Simulation summary

crystal & space group & system & theory & remark & surface energy [J/m2] \\
\hline
BaCd$_{2}$P$_{2}$ (10$\bar{1}$1) & P$\bar{3}$m1 & 6.9 Å slab & LAK & doubtful: it includes the strain energy of another functional's geometry & 0.41 \\
copper diphosphide (001) & P2$_{1}$/c & 13.7 Å slab & DFT (LDA) & doubtful: it includes the strain energy of another functional's geometry & 1.47 \\